Calculated properties

crystal; space group; case; functional; result
SnCdSe2; P4/mmm; -; MS2; volume per atom 24.5 Å3/atom
Ba2SrTi3O9; Amm2; -1% biaxial strain in the (001) plane; GGA-PBEsol; electron band mass 0.61 m_0